Pt2ZnGe2 [P-3m1] by PET-OMAD-S (machine-learned potential) => C44 37.08 GPa, Poisson's ratio (Hill) 0.386, longitudinal acoustic velocity (polycrystalline average) 3.841 km/s, S-wave velocity of the polycrystalline material 1.655 km/s, θD from elastic constants 218.2 K